Computed values

Compound  Theory  Remark  Upper bound on the rate constant as log10(k/s⁻¹), 300 °C, 100 Pa N2
gas-phase reaction CH3CCC(CH3)O → CH3CCCO + CH3  a collision-limit estimate on ωB97M(2)//PBE0-D3(BJ) with Lindemann falloff  not checked against measurements  -14.8
gas-phase reaction SiI2(CH3)2 → SiI(CH3)2 + I  a collision-limit estimate on ωB97M(2)//PBE0-D3(BJ) with Lindemann falloff  not checked against measurements  -12.2